Calculated properties

1. Ni_W defect in a free-standing 2H-WS₂ monolayer: HSE06 most stable charge with Fermi level in mid gap 0.00 e, highest stable charge 1 e, lowest stable charge -1 e
2. Sb_Se defect in a free-standing 2H-WSe₂ monolayer: rev-vdW-DF2 most stable charge with Fermi level in mid gap -1 e
3. Zr on Mo's site beside a vacancy of S in free-standing monolayer 2H-MoS2: rev-vdW-DF2 most stable charge with Fermi level in mid gap -1 e